According to HSE, BaCaMg in #107 has a formation energy of -0.02 eV per atom.